Calculated properties

Formula & Case & Method & Remark & Bader charge on Cu in the ground state [e] & QTAIM charge of Cu in the presence of the core hole, including the hole's charge [e] & Spread of initial-state Cu 2p3/2 binding-energy shifts over like sites (maximum minus minimum) [eV] \\
\hline
clean Cu(100) surface & surface Cu atom (bonded to 8 Cu, and to Si of the adsorbate; 0.1 Å above the adsorbate-free surface's top heavy atom; one of 2 alike) beside the adsorbed product of the step SiMe3(NMe2) → SiMe3* + NMe2*, surface coverage 0.99 nm⁻² & r²SCAN on r²SCAN+rVV10 geometries & the product may have lower forms & 0.01 & 0.50 & 0.16 \\